Calculated properties

| Formula | Symmetry | Method | Remark | ΔE_mix vs. P63mc AlN and P63mc BN [meV atom⁻¹] |
|---|---|---|---|---|
| monoclinic Al₃BN₄ | Cm | PET-OMAD-S (machine-learned potential) | doubtful: the cell and its end members may not have kept one structure | 230.1 |